crystal	functional	remark	result
Cmcm CrB(021) on P63/mmc MoS2(0001)	r²SCAN+rVV10	this method failed a lab check: work of separation	work of separation 2.24 J/m²
strontium telluride (100) [Fm-3m] covered by copper (100) [Fm-3m], fit 2	r²SCAN+rVV10	this method failed a lab check: work of separation	work of separation 1.01 J/m²
zirconium tritelluride (001) [P21/m] deposited on magnesium aluminate (110) [Fd-3m]	r²SCAN+rVV10 with HSE06 band edges	this method failed a lab check: a barrier's change between two metals on one substrate	electron barrier 4.78 eV; hole barrier 2.49 eV
P213 CoSi(110) on Fm-3m Na2S(110)	r²SCAN+rVV10	this method failed a lab check: work of separation	work of separation 1.14 J/m²
P-6m2 NbN(10-10) on P63/mmc LiNbO2(0001)	r²SCAN+rVV10 with HSE06 band edges	this method failed a lab check: a barrier's change between two metals on one substrate	electron barrier 2.20 eV; hole barrier 0.160 eV
R-3c GaF3(01-12) on P2/c ScTaO4(010)	r²SCAN+rVV10	-	work of separation 1.26 J/m²; shortest distance across 1.94 Å; interface dipole 2.66 eV
LSO (11-1) [C2/c] covered by palladium (100) [Fm-3m]	r²SCAN+rVV10	this method failed a lab check: work of separation	work of separation 1.29 J/m²
ML gallium(II) sulfide in contact with tantalum carbide (100)	r²SCAN+rVV10 with HSE06 band edges	this method failed a lab check: a barrier's change between two contacts, against spectra	electron barrier 0.314 eV; hole barrier 2.96 eV
monolayer tungsten disulfide stacked on monolayer PtTeS	HSE06 with r²SCAN's spin-orbit shift	-	theoretical lower sheet's gap 1.23 eV; theoretical upper sheet's gap 2.04 eV
PaAs (100) [Fm-3m] deposited on barium titanate (100) [Amm2]	r²SCAN+rVV10 with HSE06 band edges	this method failed a lab check: a barrier's change between two metals on one substrate	electron barrier 0.323 eV; hole barrier 3.19 eV
cadmium chloride (0001) [R-3m] covered by tungsten carbide (11-20) [P-6m2]	r²SCAN+rVV10	this method failed a lab check: work of separation	work of separation 0.594 J/m²
SrPd2 (111) [Fd-3m] covered by aluminum (111) [Fm-3m]	r²SCAN+rVV10	-	work of separation 2.53 J/m²; shortest distance across 2.48 Å; contact potential 1.14 eV
R-3m NiBr2(0001) on P212121 BeO2H2(001)	r²SCAN+rVV10 with HSE06 band edges	-	valence offset (film less substrate) 1.49 eV; conduction offset (film less substrate) -2.83 eV
copper (110) [Fm-3m] covered by LaCuO3 (11-20) [R-3c], fit 4	r²SCAN+rVV10	-	work of separation 2.45 J/m²; shortest distance across 1.88 Å; contact potential 1.62 eV
barium trisulfide (100) [P-421m]/rubidium hexachlorotellurate (111) [Fm-3m] stack	r²SCAN+rVV10 with HSE06 band edges	-	valence offset (film less substrate) 1.65 eV; conduction offset (film less substrate) 1.03 eV
Im-3m Fe(100) on Fm-3m TaN(100)	r²SCAN+rVV10	-	work of separation 2.68 J/m²; shortest distance across 1.98 Å; contact potential 0.887 eV
InGaSb2 (001) [P-4m2] [zincblende (100)] covered by iron platinum (001) [P4/mmm]	r²SCAN+rVV10	-	shortest distance across 2.54 Å; interface dipole 0.786 eV
Fd-3m Ge(110) on P42/mnm SnO2(100)	r²SCAN+rVV10 with HSE06 band edges	-	valence offset (film less substrate) 3.33 eV; conduction offset (film less substrate) 1.15 eV
hafnium silicate with an Ir3Sr metal gate	r²SCAN	a learned potential made the glass; this method failed a lab check: effective work function on HfO₂	effective work function 3.89 eV
BaTiO3/BiScO3 on AgNbO3(001)	a dielectric-dependent hybrid + spin-orbit coupling	-	hole barrier from the first layer into the second -0.834 eV; theoretical first layer's gap 3.20 eV; theoretical second layer's gap 3.61 eV
platinum (111) [Fm-3m] deposited on indium sulfide (001) [I41/amd], fit 2	r²SCAN+rVV10 with HSE06 band edges	this method failed a lab check: a barrier's change between two metals on one substrate	electron barrier 0.0785 eV; hole barrier 1.85 eV
R-3m PdCoO2(01-12) on P42/mnm GeO2(110)	r²SCAN+rVV10	-	shortest distance across 1.98 Å; interface dipole -0.808 eV
iridium (111) [Fm-3m] covered by indium (001) [I4/mmm]	r²SCAN+rVV10	-	work of separation 3.03 J/m²; shortest distance across 2.68 Å; contact potential -1.59 eV
monolayer indium oxybromide stacked on monolayer bismuth oxybromide	r²SCAN+rVV10	-	binding energy 9.72 meV/Å²; spacing 3.51 Å; interface dipole 0.0106 eV
alumina with a Ca3Mo metal gate	r²SCAN	a learned potential made the glass; this method failed a lab check: effective work function on HfO₂	effective work function 3.30 eV
monolayer phosphorene on W(100)	r²SCAN+rVV10	the sheet didn't stay whole	unrelaxed work of separation 7.05 J/m²; spacing 1.57 Å; work function of the contact 4.20 eV; change of vacuum level on adding the sheet 0.257 eV
KLaTe2 (0001) [R-3m] covered by silver (110) [Fm-3m], fit 3	r²SCAN+rVV10	this method failed a lab check: work of separation	work of separation 0.281 J/m²
KPrS2 (10-14) [R-3m]/germanium (110) [Fd-3m] stack	r²SCAN+rVV10 with HSE06 band edges	4f levels left out	valence offset (film less substrate) -2.28 eV; conduction offset (film less substrate) 0.126 eV
lithium arsenide (10-11) [P63/mmc]/gallium nitride (100) [F-43m] stack, fit 2	r²SCAN+rVV10 with HSE06 band edges	-	valence offset (film less substrate) 0.455 eV; conduction offset (film less substrate) -1.47 eV
Pt3Si (11-1) [C2/m] covered by antimony (0001) [R-3m]	r²SCAN+rVV10	-	work of separation 1.60 J/m²; shortest distance across 2.53 Å; contact potential -1.31 eV
P2/c YTaO4(010) on P-421m BaS3(101)	r²SCAN+rVV10 with HSE06 band edges	-	valence offset (film less substrate) -3.12 eV; conduction offset (film less substrate) 0.0619 eV
P-3m1 CaMg2Sb2(0001) on F-43m GaAs(100), fit 4	r²SCAN+rVV10	-	work of separation 0.972 J/m²; shortest distance across 2.54 Å; interface dipole -0.978 eV